DFT results

MgSc4Zr [P4/mmm], (110) surface, 11.3 Å film
functional: r2SCAN-L
E_vac − E_F: 3.08 eV

Au2ZnGa2 [P-3m1], (0001) surface, 5.3 Å film
functional: TASK
remark: doubtful
E_vac − E_F: 4.19 eV

La2RuSi(11-20) [R3m], slab thickness = 8.4 Å
functional: HSE06
E_vac − E_F: 3.01 eV

Ti4AuZnC2 [P-6m2], (11-20) surface, 6.1 Å film
functional: HISS
E_vac − E_F: 3.32 eV

La2NiCuO6, film with its surfaces parallel to the (11-20) planes, around 11 angstroms thick, outermost oxygen swapped out for sulfur
functional: PBEsol
E_vac − E_F: 6.56 eV

FeNi5Ga2(100) [I4/mmm], slab thickness = 7.3 Å
functional: PBEsol
E_vac − E_F: 4.76 eV

Ti3InAl2(110) [P4/mmm], slab thickness = 8.1 Å
functional: PBEsol
E_vac − E_F: 4.12 eV

GeSiC(010) [Cm], slab thickness = 5.0 Å
functional: HSE06
E_vac − E_F: 4.64 eV

CaRh2GeP(100) [I4mm], slab thickness = 6.0 Å
functional: rVV10
E_vac − E_F: 4.17 eV

SrMgAu2Ga2(10-10) [P-3m1], slab thickness = 11.6 Å
functional: HSE06
E_vac − E_F: 4.31 eV

Sc4Ga2O(100) [I4/mmm], slab thickness = 8.4 Å
functional: LDA
E_vac − E_F: 3.21 eV

Ag8Cu, film with its surfaces parallel to the (100) planes, ~9 Å thick ({731} of the parent cubic lattice)
functional: WC
E_vac − E_F: 4.08 eV